Computed values

Calculations on the etch step *RuF3 + *F → RuF4(g) (the Ru is an adatom, and takes F from the terrace) on Ru(0001) whose terrace holds 4.0 F atoms per nm² (A = 1.01 nm² per surface cell) with RPBE//r2SCAN+rVV10 (remark: not checked against measurements; a structure isn't fully relaxed) yield a surface reaction energy before product desorption of 0.48 eV and a reaction energy to the adsorbed product in its most stable configuration found of 0.58 eV.

Calculations on the reaction Ir(cod)(Cp)* → Ir(cod)* + (Cp)* on Ir(111) (cod: 1,5-cyclooctadiene) with optB88-vdW//rev-vdW-DF2 (remark: this method puts whole depositions too far uphill) yield a reaction energy with each species adsorbed separately of -2.79 eV.

With RPBE//rev-vdW-DF2, we obtain for the reaction Al(C2H5)Br2* → AlBr2* + C2H5* on Al/Sc-terminated Al3Sc(111) (remark: this method puts whole depositions too far uphill) a reaction energy with each species adsorbed separately of 0.34 eV.

With r2SCAN+rVV10, we obtain for the reaction PH3(g) → PH2* + H* (dissociative adsorption) at the two atoms of one dimer (bare Si and bare Si) on clean 2×1-reconstructed Si(001) surface with one C impurity just beneath the reaction site (lateral cell area of 2.36 nm²) (remark: not checked against measurements) an overall reaction energy, from the separated reactants to the product of -2.55 eV.

Calculations on the reaction [C2H3O2]* + Hf(MeCp)2Me2 → Me* + [C2H3O2]Hf(MeCp)2Me (Hf(MeCp)2Me2 = dimethylbis(methylcyclopentadienyl)hafnium) at a full inhibitor layer of acetic acid (bound by AcOH + NH2* → C2H3O2* + NH3; 4.3 per nm²), less one molecule per cell, on amorphous Si3N4 with 4.3 NH2 and 4.3 NH per nm² (1.16 nm² cell) with rev-vdW-DF2//r2SCAN+rVV10 (remark: not checked against measurements; its edge-sharing tetrahedra may be unusually reactive; one patch of a glass that a learned potential made; the slab has a lower form) yield an energy change of reaction from isolated reactants to adsorbed products of -1.55 eV and a reaction energy between isolated reactants and isolated products of -0.85 eV.

Calculations on Mo(OH)* → Mo* + OH* on the Si-terminated (110) surface of Mo₅Si₃ with optB88-vdW//rev-vdW-DF2 (remark: this method puts whole depositions too far uphill) yield a reaction energy with each species adsorbed separately of 0.67 eV.

With rev-vdW-DF2, we obtain for the reaction CHCHCHCH(C)O* → CHCCHCH(C)O* + H* on Mo(111) (remark: not checked against measurements) a reaction energy with each species adsorbed separately of 0.03 eV.

With r2SCAN+rVV10//rev-vdW-DF2, we obtain for the reaction Rh(EtCp)(chd)* + O* → Rh(EtCp)* + cyclo[CH(O)CHCH2CH2CHCH]* on Rh(211) (chd: 1,3-cyclohexadiene) (remark: this method puts whole depositions too far uphill; the slab's lower magnetic state isn't used) a reaction energy with each species adsorbed separately of -0.46 eV.